Calculated properties

fluorinated (1̄11) surface of monoclinic HfO₂ with 18.3 F atoms per nm², ligand transfer F* + Ga(CH3)3 → CH3* + GaF(CH3)2, which hands CH3 to a top Hf atom (originally bonded to 5 F and 3 O), 1.31 nm² cell; transition-state theory on RPBE//r2SCAN+rVV10 (remark: r2SCAN+rVV10 missed its lab check on barriers; a lower path may exist; the products lie above the transition state; the starting site has a lower form; the surface is metastable, as it has a lower form); log10 r (r in s⁻¹ per free site) from the gas phase at 1 Torr, 150 °C: -15.6; log10 r (r in s⁻¹ per free site) from the gas phase at 1 Torr, 250 °C: -12.7; log10 r (r in s⁻¹ per free site) from the gas phase at 1 Torr, 350 °C: -10.8
otherwise H-covered Ge(110), band of the Ge-H stretch of GeH bonded to three Ge (2 modes per cell) at the reacting site after the step AsH3(g) → AsH2* + H* (at two bonded surface atoms (bare Ge and bare Ge)), 1.4 nm² cell; DFT-PBEsol (remark: the product may have lower forms); mean bond length ⟨r⟩ of the stretching bonds: 1.553 Å
polar orthorhombic (Pca21) ZrO₂ with Lu on 6.25% of the cation sites and compensating vacancies on 1.56% of the O sites, stress-free, one quasi-random Zr30Lu2O63 cell, uniform polarization reversal through the tetragonal structure; DFT-r2SCAN (remark: not checked against measurements); activation barrier for ferroelectric switching: 30.1 meV per formula unit; reaction energy of polarization switching, E_final − E_initial, without dopant rearrangement: 8.7 meV per formula unit; Ps = ΔP/2 along the c axis: 47.1 μC cm⁻²
atomic chlorine on Pt(111), 2.1 Cl atoms/nm², most stable site; BEEF-vdW on rescaled rev-vdW-DF2 geometries (remark: the same calculation in rev-vdW-DF2 missed its lab check on pure metals); adsorption energy (Cl taken from gaseous HCl minus ½ H2, negative if exothermic): -0.35 eV
Si(100)-(2×1), with one Cl on each dimer atom, etch step (*Si)2(*SiCl)Si• + BCl3(g) → (*Si)2(*SiCl)SiCl + BCl2(g) (the dangling bond taking Cl from BCl3), 1.18 nm² cell; transition-state theory on r2SCAN+rVV10 (remark: this method missed its lab check on barriers; semilocal DFT tends to lower or remove radicals' barriers; the products lie above the transition state); log10 r (r in s⁻¹ per free site) from the gas phase at 1 Torr, 25 °C: -10.2; log10 r (r in s⁻¹ per free site) from the gas phase at 1 Torr, 250 °C: -4.8; log10 r (r in s⁻¹ per free site) from the gas phase at 1 Torr, 600 °C: -1.7; log10 of the rate coefficient in s⁻¹ for crossing the activation barrier from the adsorbed state, 25 °C: -3.9; log10 of the rate coefficient in s⁻¹ for crossing the activation barrier from the adsorbed state, 250 °C: 3.2; log10 of the rate coefficient in s⁻¹ for crossing the activation barrier from the adsorbed state, 600 °C: 7.0
amorphous Si3N4 with 4.3 NH2 and 4.3 NH per nm², reaction [C2H3O2]* + WF6 → F* + [C2H3O2]WF5 at a full inhibitor layer of acetic acid (bound by AcOH + NH2* → C2H3O2* + NH3; 4.3 per nm²), 1.16 nm² cell, gas at 10 Pa; transition-state theory on HSE06-D3(BJ)//r2SCAN+rVV10 (remark: not checked against measurements; a higher saddle may lie on the way; from a constrained structure, not a true saddle; its edge-sharing tetrahedra may be unusually reactive; one patch of a glass that a learned potential made; the slab has a lower form; with estimated vibrations); decadic logarithm of the rate coefficient in s⁻¹ for reaction out of the adsorbed state at 400 °C: 0.3
cleavage of iodine from surface-bound SiI₃, with SiI₂ and I both staying adsorbed, on NiSi₂(111) terminated by silicon; RPBE//rev-vdW-DF2 (remark: an earlier saddle may be higher; no saddle was found on the path; a reactant or product has no intact minimum); Ea along the proposed path (from the adsorbed reactant): 0.32 eV
Cu2O(100) with 5.6 bridging OH per nm² (a model of copper's native oxide), reaction CoCp(CO)2 → Co(C5H5)(CO)* + CO (CoCp(CO)2 = dicarbonyl(cyclopentadienyl)cobalt), 1.43 nm² cell, gas at 10 Pa; transition-state theory on HSE06-D3(BJ)//r2SCAN+rVV10 (remark: r2SCAN+rVV10 missed its lab check on sticking probabilities; a structure isn't fully relaxed); Arrhenius activation energy Ea with the adsorbed state as initial state, T = 250 °C: 1.37 eV; decadic logarithm of the rate coefficient in s⁻¹ for reaction out of the adsorbed state at 250 °C: -1.2; log10 of the rate constant of the reverse reaction in s⁻¹ at 250 °C: 10.5; base-10 logarithm of the reactive sticking coefficient, 250 °C: -11.2